DFT results

Compound & Space group & System & Functional & Remark & Result \\
\hline
amorphous In-Ga-Zn-O (In:Ga:Zn = 1:3:6) & - & O atom (bonded to 1 Ga and 3 Zn at 1.97 to 2.05 Å), pristine structure from quench run 7 & r²SCAN with semicore states & such values missed their lab check; a learned potential made the glass & quadrupole coupling C_Q of ¹⁷O -2.18 MHz \\
amorphous In-Ga-Zn oxide (In:Ga:Zn = 10:1:1) & - & O atom (bonded to 2 In and 1 Zn; 3.39 Å from the defect) at an O vacancy (charge 0; the missing O was bonded to 2 In, 1 Ga and 1 Zn; nearest metals In at 1.4 Å, Ga at 1.7 Å, In at 2.5 Å, Zn at 2.6 Å and In at 3.5 Å) & DFT (r2SCAN) & not checked against measurements; a learned potential made the glass; with the core hole its sign may differ & initial-state O 1s binding-energy shift (relative to its element's mean in the defect-free film) -0.38 eV; initial-state O 1s binding-energy shift (relative to the same atom without the defect) 0.11 eV \\
reaction MoCp(CO)2(NO)* → MoCp(CO)2* + NO* on Mo(321) precovered with 10.8 NH per nm² & - & A = 1.67 nm² & harmonic transition-state theory on rev-vdW-DF2 & this method missed its lab check on clean surfaces' barriers; the surface itself rearranges; an adsorbed state may be short-lived; it may split as it lands; the barrier may be far too high, as the path may not begin at the reactant's lowest pose; only an estimate, as no saddle converged; may be too fast, as any rise to the separated fragments isn't counted & log10 of the forward rate constant in s⁻¹ (200 °C) 2.2; log10 of the forward rate constant in s⁻¹ (300 °C) 3.6; log10 of the forward rate constant in s⁻¹ (400 °C) 4.5 \\
interstitial O near the interface of amorphous ZrO2 on amorphous Al2O3 & - & 2.7 Å into the amorphous Al2O3 from interface 1, bonded to 1 Al + 1 O at charge +2, bonded to 2 Al + 1 Zr at charge -2 & hybrid DFT (HSE06) & one site in one model; its depth differs with its charge & net spin moment (charge state -2) 0.00 μB; length of the O atom's shortest bond, to Al (charge state -2) 1.872 Å; intrinsic atomic orbital (IAO) charge of the O atom (charge state -2) -0.88 e \\
bare wurtzite ZnO(10-10) & - & ordered monolayer of the phosphonic acid C12H11O3P (R-PO(OH)2 → RPO3H* + H*, R = biphenyl-4-yl, H* on a surface anion), 2.39 molecules per nm², 2 per cell & optB88-vdW on rev-vdW-DF2 geometries & not checked against measurements; protons moved, so the layer isn't quite the equation's product & reaction energy per molecule (from the uncoated surface and the gas, negative if favourable) -4.13 eV \\
indium monophosphide & F$\bar{4}$3m, no. 216 & interstitial Cu at the core of the 90° Shockley partial dislocation with P core atoms, Burgers vector 1/6⟨112⟩, line along ⟨110⟩, glide plane (111), core structure: glide set, with the double-period reconstruction, one defect per 16.7 Å of line & DFT (r2SCAN) & this method missed its lab check in Si; includes the potential of a charged line, which depends on the cell & binding energy to the dislocation (positive if they attract, Fermi level at mid-gap, charge -1 at the core and +1 in the bulk) 0.50 eV; binding energy to the dislocation (positive if they attract, charge +1) 0.09 eV \\
decomposition of surface-bound CH$_2$CNHCH$_2$ to surface-bound CH$_2$CNHCH and hydrogen adatom on Ni(111) & - & - & r²SCAN+rVV10//rev-vdW-DF2 & not checked against measurements & reaction energy (each species adsorbed separately) -0.09 eV \\
surface CH$_3$C(C)NCCHN splitting into CH$_3$C(C)NC and HCN, all adsorbed, on Al/Co-terminated CoAl(110) precovered with 2.2 I per nm² & - & A = 0.91 nm² & harmonic transition-state theory on r²SCAN+rVV10//rev-vdW-DF2 & the same calculation in rev-vdW-DF2 missed its lab check on clean surfaces' barriers; the barrier may be too high, as the path starts above the reactants' lowest state; the energy of spin polarization is rev-vdW-DF2's; the program warned about an electronic state; the slab's lower magnetic state isn't used & log10 of the forward rate constant in s⁻¹ (200 °C) -1.3; log10 of the forward rate constant in s⁻¹ (300 °C) 1.5; log10 of the forward rate constant in s⁻¹ (400 °C) 3.4 \\
elementary step HfNF$_3$* → HfNF$_2$* + F* at the Hf/N-terminated (100) surface of HfN & - & - & r²SCAN+rVV10//rev-vdW-DF2 & the same calculation in rev-vdW-DF2 missed its lab check & activation barrier from the adsorbed reactant 1.36 eV \\
NaCl-type MgO with 4 Ga on Mg sites and 2 vacant Mg sites in 16 formula units & - & minimum-energy configuration among those sampled, fully optimized, C2/m symmetry, a ≤ b ≤ c in pseudocubic notation & DFT (LDA) & the same calculation in PBEsol on the r2SCAN+rVV10 structure missed its lab check & optical permittivity along a 3.37; optical permittivity along b 3.39; optical permittivity along c 3.47 \\
N-on-O substitution near the SiO$_2$/polar GaN interfaces & - & interface 1 between GaN (Ga face, (0001)) and amorphous SiO$_2$, 0.7 Å into the SiO$_2$, mixed site with 2 Ga and 1 Si neighbours & hybrid DFT (HSE06) & one site in one model; this method missed its lab check & vertical level above valence band of GaN (charge 0 to -1) 3.01 eV; relaxation energy after the vertical transition (charge 0 to -1) 1.07 eV; vertical level above valence band of GaN (charge -1 to 0) 0.92 eV; relaxation energy after the vertical transition (charge -1 to 0) 1.02 eV; mass-weighted displacement ΔQ between the charge states (0/-1) 2.7 amu^½ Å \\
α-cristobalite SiO$_2$(101) slab terminated by 4.9 single Si–OH groups per nm² of surface & - & etch step (*O)3Si(NH2) + HF(g) + H2O(g) → (*O)2SiF(NH2) + *OH + H2O(g) (HF breaking the Si-O back bond, with H2O as the proton's relay), in-plane cell area of 1.63 nm² & RPBE//r²SCAN+rVV10 & not checked against measurements; a proton is already shared or passed in the adsorbed state; other bonds change too & co-adsorption energy of both molecules before reaction (negative if bound) -0.99 eV \\
free-standing TiO$_2$ in the rutile structure (P42/mnm, (110) slab, thickness = 6 cation layers) & - & 2×1 cell, bare, 2 N on O sites and 1 O vacancy per 38 Å² cell, dopants in the second cation layer & r²SCAN+rVV10 & this method missed its lab check & segregation energy from the film's middle (negative if favorable) -0.003 eV per N \\
amorphous ternary oxide containing indium and gallium in a mole ratio of 2 to 1 & - & In atom (with a share of the trapped electrons; neighbours O at 2.13, 2.17, 2.24 and 2.40 Å; nearest metal Ga at 2.99 Å; 4.08 Å from the defect) at interstitial H (charge -1; as a hydroxyl; nearest metals In at 2.4 Å, In at 2.5 Å, In at 2.5 Å, In at 2.9 Å and Ga at 3.2 Å) & HSE06 on r²SCAN geometries & such values missed their lab check, which had only other elements; a learned potential made the glass; it may ionize in a larger cell; metals trap two of the electrons, and in HSE06 such forms are almost never as stable as charge +1; includes a lasting rearrangement of the glass & quadrupole coupling C_Q of ¹¹⁵In -259 MHz; field-gradient asymmetry η 0.72 \\
O vacancy in the interface region of nitrided SiO$_2$ on Si(001) & - & distance to interface 1 = 1.1 Å, in a-SiO$_2$, Si coordination number 2 & hybrid DFT (HSE06) & one site in one model & net spin moment (charge state +2) 0.00 μB; shortest distance across the vacancy, Si-Si (charge state +2) 5.03 Å \\
second TS of Si-N bond scission by H$_3$PO$_4$ in aqueous solution (SiF$_3$-N(SiH$_3$)$_2$ cluster model of silicon nitride) & - & 4 further explicit waters, etchant at 1 mol/L, associative path; at this point: H transfer & ωB97M-V/SMD//B3LYP-D4 & - & Si-N Wiberg bond order (bond to the leaving group) 0.61; intrinsic atomic orbital charge on the central Si 1.97 e; intrinsic atomic orbital charge on the leaving N -1.21 e \\
ZnF2(110) with one added ZnF2 unit & - & ligand transfer F* + AlCl(CH3)2 → CH3* + AlFCl(CH3), which hands CH3 to the added Zn atom (originally bonded to 5 F), 1.65 nm² cell & HSE06-D3(BJ)//r²SCAN+rVV10 & not checked against measurements; a surface atom is also pulled from its site & reaction energy (from the most strongly bound state found to the separated products) 2.62 eV \\
pristine Ag(111) & - & ordered monolayer of the carboxylic acid C3H6O2 (R-COOH → RCOO* + ½ H2, R = ethyl), 2-molecule cell, 3.97 molecules/nm² & rev-vdW-DF2 & this kind of calculation missed its lab check & monolayer thickness (from the uncoated surface's top atom to the molecules', not counting H) 4.4 Å \\
SiH$_4$* → SiH$_3$* + H* step on Si-terminated NiSi$_2$(111) at a PF$_3$ precoverage of 1.7 nm⁻² & - & A = 1.15 nm² & optB88-vdW//rev-vdW-DF2 & not checked against measurements; an adsorbed state may be short-lived & reaction energy (each species adsorbed separately) -0.78 eV \\
non-crystalline CaMgSi$_2$O$_6$ & - & reaction Si-O + HF → Si-F + H-O of one molecule with one Si-O bond, one site selected for a low-lying product, d(Si–O) = 1.91 Å, attacked Si with 5 O neighbors, leaving O with 2 Si and 1 Mg, ∠ at O = 93° and 138° from this bond & PBE0-D3(BJ) on r²SCAN+rVV10 geometries & a learned potential made the glass & calculated gap of the cell at Γ (before the molecule comes) 6.59 eV \\
a single Ge adatom on bare TiN(111), ending in Ti & - & - & rev-vdW-DF2 & - & distance to the nearest Ti atom (at its lowest site) 2.58 Å; height above the clean surface's outermost atom (at its lowest site) 1.95 Å; Bader charge (at its lowest site) -0.94 e; magnitude of its Hirshfeld spin moment (at its lowest site) 0.02 μB \\
SiH$_2$Cl$_2$ on Cl-precovered (7.2 Cl/nm²) Ru/Si-terminated CsCl-type RuSi(110) & - & A = 0.97 nm² & r²SCAN+rVV10//rev-vdW-DF2 & the same calculation in rev-vdW-DF2 missed its lab check on clean surfaces; the layer rearranges into a higher form than its reference, and a lower one may exist; an adsorbed state may be short-lived; it may split as it lands & change in adsorption energy from the clean surface (positive if weaker) 1.23 eV \\
amorphous ternary oxide containing indium and gallium in a mole ratio of 3 to 1 & - & In atom (bonded to 5 O; 3.88 Å from the defect) at interstitial H (charge -1; as a hydroxyl; nearest metals Ga at 2.4 Å, In at 2.4 Å, In at 2.5 Å, In at 2.7 Å and In at 3.5 Å) & HSE06 on r²SCAN geometries & such values missed their lab check, which had only other elements; a learned potential made the glass; metals trap two of the electrons, and in HSE06 such forms are almost never as stable as charge +1; includes a lasting rearrangement of the glass & quadrupole coupling C_Q of ¹¹⁵In 324 MHz \\
a Ge vacancy near the interface of GeO2 on Ge(001) & - & 0.1 Å into the amorphous GeO2 from interface 2, at a site bonded to 1 Ge + 3 O & HISS & one site in one model; one charge is only metastable; the defect moves or rebonds away from this site; includes a wider rearrangement of the stack; the same calculation in HSE06 missed its lab check & transition level above valence band of Ge (0/-1) 2.37 eV; transition level above valence band of Ge (0/-2) 1.52 eV \\